Computed values

a supported Ag cluster of 3 atoms on α-SiO<sub>2</sub>(101) (cristobalite) with 4.9 single SiOH/nm² (minimum-energy surface-parallel geometry) was studied in r2SCAN+rVV10 (remark: may include a change of the surface itself), where its minimum intra-cluster Ag-Ag bond length equals 2.57 Å, its shortest interatomic distance to O in the surface equals 2.34 Å, its Bader charge transfer from the cluster to the support (positive when the cluster loses electrons) equals 0.08 e, its net spin magnetisation of the cluster by Hirshfeld partitioning equals 0.7 μ_B and its binding energy of the cluster to the surface, relative to the free cluster in the same frozen geometry (positive if bound) equals 1.19 eV.
a supported Ag_4 cluster on bare NiAl(110) (minimum-energy surface-parallel geometry) was studied in r2SCAN+rVV10, where its minimum intra-cluster Ag-Ag bond length equals 2.85 Å, its shortest interatomic distance to Al in the surface equals 2.59 Å, its Bader charge transfer from the cluster to the support (positive when the cluster loses electrons) equals -0.93 e, its net spin magnetisation of the cluster by Hirshfeld partitioning equals 0.0 μ_B and its binding energy of the cluster to the surface, relative to the free cluster in the same frozen geometry (positive if bound) equals 7.98 eV.
Within r2SCAN+rVV10, a 2-atom Ag cluster on TiN(111), with a full layer of F in the places of the next N (lowest flat-lying form) (remark: an idealized termination) is found to have a minimum intra-cluster Ag-Ag bond length of 2.54 Å, a shortest interatomic distance to F in the surface of 2.94 Å, a Bader charge transfer from the cluster to the support (positive when the cluster loses electrons) of 0.10 e, a net spin magnetisation of the cluster by Hirshfeld partitioning of 0.0 μ_B and a binding energy of the cluster to the surface, relative to the free cluster in the same frozen geometry (positive if bound) of 0.37 eV.
a supported Ag_2 cluster on bare InP(110) (minimum-energy surface-parallel geometry) was studied in r2SCAN+rVV10, where its minimum intra-cluster Ag-Ag bond length equals 2.66 Å, its shortest interatomic distance to P in the surface equals 2.45 Å, its Bader charge transfer from the cluster to the support (positive when the cluster loses electrons) equals 0.11 e, its net spin magnetisation of the cluster by Hirshfeld partitioning equals 0.0 μ_B and its binding energy of the cluster to the surface, relative to the free cluster in the same frozen geometry (positive if bound) equals 3.21 eV.
a supported Ag_4 cluster on bare GaAs(110) (minimum-energy surface-parallel geometry) was studied in r2SCAN+rVV10 (remark: the flat form isn't level), where its minimum intra-cluster Ag-Ag bond length equals 2.69 Å, its shortest interatomic distance to Ga in the surface equals 2.55 Å, its Bader charge transfer from the cluster to the support (positive when the cluster loses electrons) equals 0.20 e, its net spin magnetisation of the cluster by Hirshfeld partitioning equals 0.0 μ_B and its binding energy of the cluster to the surface, relative to the free cluster in the same frozen geometry (positive if bound) equals 4.99 eV.
Within r2SCAN+rVV10, a supported Ag_5 cluster on bare TaC(100) (minimum-energy surface-parallel geometry) is found to have a minimum intra-cluster Ag-Ag bond length of 2.74 Å, a shortest interatomic distance to C in the surface of 2.34 Å, a Bader charge transfer from the cluster to the support (positive when the cluster loses electrons) of -0.34 e, a net spin magnetisation of the cluster by Hirshfeld partitioning of 0.0 μ_B and a binding energy of the cluster to the surface, relative to the free cluster in the same frozen geometry (positive if bound) of 5.51 eV.
Within r2SCAN+rVV10, Ag6 cluster adsorbed on graphene (lowest in energy among the heaped or upright isomers) is found to have a minimum intra-cluster Ag-Ag bond length of 2.65 Å, a shortest interatomic distance to C in the surface of 3.04 Å, a Bader charge transfer from the cluster to the support (positive when the cluster loses electrons) of 0.07 e, a net spin magnetisation of the cluster by Hirshfeld partitioning of 0.0 μ_B and a binding energy of the cluster to the surface, relative to the free cluster in the same frozen geometry (positive if bound) of 1.11 eV.
a 4-atom Ag nanocluster on Ru(0001) with O occupying 25% of the hcp hollows in a (2×2) superstructure (minimum-energy surface-parallel geometry) was studied in r2SCAN+rVV10 (remark: the slab's magnetism may be an artefact), where its minimum intra-cluster Ag-Ag bond length equals 2.77 Å, its shortest interatomic distance to Ru in the surface equals 2.75 Å, its Bader charge transfer from the cluster to the support (positive when the cluster loses electrons) equals 0.36 e, its net spin magnetisation of the cluster by Hirshfeld partitioning equals 0.0 μ_B and its binding energy of the cluster to the surface, relative to the free cluster in the same frozen geometry (positive if bound) equals 6.53 eV.
Within r2SCAN+rVV10, a 5-atom silver nucleus on the clean monoclinic HfO<sub>2</sub>(-111) surface (minimum-energy surface-parallel geometry) is found to have a minimum intra-cluster Ag-Ag bond length of 2.61 Å, a shortest interatomic distance to O in the surface of 2.28 Å, a Bader charge transfer from the cluster to the support (positive when the cluster loses electrons) of 0.15 e, a net spin magnetisation of the cluster by Hirshfeld partitioning of 0.7 μ_B and a binding energy of the cluster to the surface, relative to the free cluster in the same frozen geometry (positive if bound) of 3.22 eV.
Ag ad-cluster of 2 atoms on Ti(0001) (minimum-energy surface-parallel geometry) was studied in PBEsol (remark: the program warned about an electronic state; the slab's magnetism may be an artefact), where its minimum intra-cluster Ag-Ag bond length equals 2.92 Å, its shortest interatomic distance to Ti in the surface equals 2.64 Å, its net spin magnetisation of the cluster by Hirshfeld partitioning equals 0.0 μ_B and its binding energy of the cluster to the surface, relative to the free cluster in the same frozen geometry (positive if bound) equals 5.04 eV.
Ag ad-cluster of 6 atoms on Cu(100) (lowest in energy among the heaped or upright isomers) was studied in r2SCAN+rVV10, where its minimum intra-cluster Ag-Ag bond length equals 2.71 Å, its shortest interatomic distance to Cu in the surface equals 2.53 Å, its Bader charge transfer from the cluster to the support (positive when the cluster loses electrons) equals -0.27 e, its net spin magnetisation of the cluster by Hirshfeld partitioning equals 0.0 μ_B and its binding energy of the cluster to the surface, relative to the free cluster in the same frozen geometry (positive if bound) equals 9.53 eV.
Within r2SCAN+rVV10, Ag ad-cluster of 2 atoms on Mo(110) (minimum-energy surface-parallel geometry) is found to have a minimum intra-cluster Ag-Ag bond length of 2.96 Å, a shortest interatomic distance to Mo in the surface of 2.70 Å, a Bader charge transfer from the cluster to the support (positive when the cluster loses electrons) of -0.49 e, a net spin magnetisation of the cluster by Hirshfeld partitioning of 0.0 μ_B and a binding energy of the cluster to the surface, relative to the free cluster in the same frozen geometry (positive if bound) of 4.87 eV.
a 5-atom silver nucleus on clean θ-TaN(0001) (Ta-terminated) (minimum-energy surface-parallel geometry) was studied in PBEsol, where its minimum intra-cluster Ag-Ag bond length equals 2.90 Å, its shortest interatomic distance to Ta in the surface equals 2.76 Å, its Bader charge transfer from the cluster to the support (positive when the cluster loses electrons) equals -1.80 e, its net spin magnetisation of the cluster by Hirshfeld partitioning equals 0.0 μ_B and its binding energy of the cluster to the surface, relative to the free cluster in the same frozen geometry (positive if bound) equals 10.76 eV.
Within PBEsol, a cluster of 5 Ag atoms on the clean β-Mo<sub>2</sub>N(001) surface (lowest in energy among the heaped or upright isomers) is found to have a minimum intra-cluster Ag-Ag bond length of 2.67 Å, a shortest interatomic distance to N in the surface of 2.30 Å, a Bader charge transfer from the cluster to the support (positive when the cluster loses electrons) of -0.67 e, a net spin magnetisation of the cluster by Hirshfeld partitioning of 0.0 μ_B and a binding energy of the cluster to the surface, relative to the free cluster in the same frozen geometry (positive if bound) of 6.87 eV.
a 6-atom Ag cluster on Ta(110) (lowest heaped or upright form) was studied in r2SCAN+rVV10, where its minimum intra-cluster Ag-Ag bond length equals 2.69 Å, its shortest interatomic distance to Ta in the surface equals 2.74 Å, its Bader charge transfer from the cluster to the support (positive when the cluster loses electrons) equals -1.89 e, its net spin magnetisation of the cluster by Hirshfeld partitioning equals 0.0 μ_B and its binding energy of the cluster to the surface, relative to the free cluster in the same frozen geometry (positive if bound) equals 11.74 eV.
a 5-atom Ag cluster on Si(111), with one H on each top Si atom (lowest heaped or upright form) was studied in r2SCAN+rVV10, where its minimum intra-cluster Ag-Ag bond length equals 2.66 Å, its shortest interatomic distance to H in the surface equals 1.89 Å, its Bader charge transfer from the cluster to the support (positive when the cluster loses electrons) equals 0.12 e, its net spin magnetisation of the cluster by Hirshfeld partitioning equals 0.6 μ_B and its binding energy of the cluster to the surface, relative to the free cluster in the same frozen geometry (positive if bound) equals 1.46 eV.
Ag ad-cluster of 6 atoms on Ir(111) (lowest in energy among the heaped or upright isomers) was studied in r2SCAN+rVV10, where its minimum intra-cluster Ag-Ag bond length equals 2.68 Å, its shortest interatomic distance to Ir in the surface equals 2.69 Å, its Bader charge transfer from the cluster to the support (positive when the cluster loses electrons) equals 0.58 e, its net spin magnetisation of the cluster by Hirshfeld partitioning equals 0.0 μ_B and its binding energy of the cluster to the surface, relative to the free cluster in the same frozen geometry (positive if bound) equals 9.28 eV.
a 2-atom Ag cluster on bare TiC(100) (lowest heaped or upright form) was studied in r2SCAN+rVV10, where its minimum intra-cluster Ag-Ag bond length equals 2.55 Å, its shortest interatomic distance to C in the surface equals 2.15 Å, its Bader charge transfer from the cluster to the support (positive when the cluster loses electrons) equals -0.15 e, its net spin magnetisation of the cluster by Hirshfeld partitioning equals 0.0 μ_B and its binding energy of the cluster to the surface, relative to the free cluster in the same frozen geometry (positive if bound) equals 1.67 eV.
Within r2SCAN+rVV10, a supported Ag_6 cluster on 1L HfS<sub>2</sub> (1T polytype) (minimum-energy surface-parallel geometry) is found to have a minimum intra-cluster Ag-Ag bond length of 2.68 Å, a shortest interatomic distance to S in the surface of 2.54 Å, a Bader charge transfer from the cluster to the support (positive when the cluster loses electrons) of 0.67 e, a net spin magnetisation of the cluster by Hirshfeld partitioning of 0.0 μ_B and a binding energy of the cluster to the surface, relative to the free cluster in the same frozen geometry (positive if bound) of 2.37 eV.